DFT results

Compound  Space group  Case  Functional  Remark  Result
LaScF6  Fm-3m  in the LaGaF6 lattice  HSE06  -  calculated smallest direct gap 9.556 eV
scheelite-type yttrium arsenate  -  -  AK13  -  mean electron effective mass 1.18 electron masses
CsLiMnTe2  I-4m2  -  PBEsol+SOC  not the ground state  largest spin moment on one atom 4.240 μB; largest orbital moment on one atom, in size 0.037 μB
ZnAgCu  I4mm  -  HSE06  -  calculated band gap 0.00 eV
yttrium(III) selenide  R-3c  in the La2Se3 lattice  PBEsol  -  static dielectric constant 25.9
AuS2Cl  C2221  -  r2SCAN+D3(BJ)  -  volume 24.3 Å³ per atom
Al3B3As4Sb2  P3m1  -  HISS+SOC  -  calculated band gap 0.00 eV
HfNbC2  P-6m2  -  PBEsol  -  lowest optical phonon at the zone centre (negative if imaginary) 207.2 cm⁻¹; resistivity from phonons at 300 K (in the basal plane) 39.00 μΩ cm; resistivity from phonons at 300 K (along c) 8.741 μΩ cm; electron-phonon coupling constant λ 0.474; electrons' mean free path at 300 K 8.647 nm
Ga4Bi3Sb  P-43m  -  PET-OMAD-S (machine-learned potential)  -  bulk modulus 42 GPa
MgHfN2  R-3m  -  SevenNet-l3i5 (machine-learned potential)  -  volume 11.4 Å³ per atom
Na2LaO6I  R-3  +2% biaxial strain in the (11-20) plane  PBEsol  -  volume 14.2 Å³ per atom
tetragonal scheelite BiVO4  I41/a  +2% biaxial strain in the (001) plane, other dimensions held  evGW@r2SCAN  -  calculated band gap 4.17 eV
Ag3TiF7  R3m  ε_[11-20] = +1%, uniaxial  PBEsol  -  lowest optical phonon at the zone centre (negative if imaginary) 44.88 cm⁻¹; mean electronic relative permittivity 3.965; long-wavelength refractive index (mean over directions) 1.991
ZrTi3Si4  Pm  -  SevenNet-l3i5 (machine-learned potential)  -  lowest optical phonon at the zone centre (negative if imaginary) 143.7 cm⁻¹
Rb2HgGeSe4  I-42m  (100) biaxial strain, ε = -1%  rSCAN  -  energy relative to the unstrained cell 1.291 meV/atom; mean in-plane stress, positive in tension -0.590 GPa
Li2PtAl  F-43m  -  PBEsol  -  electron-phonon coupling constant λ 0.350; electrons' mean free path at 300 K 13.05 nm
SrAuBi  F-43m  -  r²SCAN  -  density of states within about 0.4 eV of the Fermi level 0.122 states/eV per atom
B2 NiMn  Pm-3m  ε_[110] = -1.6%, uniaxial  r²SCAN  -  density 7.603 g/cm³; mean distance to the nearest neighbour 2.521 Å; shortest distance from Ni to its first shell of neighbours 2.521 Å; longest distance from Ni to its first shell of neighbours 2.532 Å; mean transverse strain 0.530 %
Hf3CN2  Immm  -  PBEsol  -  bulk modulus 272 GPa
L12 NbZn3  -  -  MACE-MPA-0 (machine-learned potential)  -  lowest optical phonon at the zone centre (negative if imaginary) 147.6 cm⁻¹
Cd2MnO3  P63mc  -  HISS  not the ground state  largest spin moment on one atom 4.318 μB
scandium chloride  R-3  -  evGW@r2SCAN  -  calculated band gap 8.10 eV
V5RuGe2  P-4m2  -  PET-OMAD-S (machine-learned potential)  -  formation energy -0.44 eV per atom
Sn2Si2Ge3C  Cmm2  -  LDA  -  volume 20.3 Å³ per atom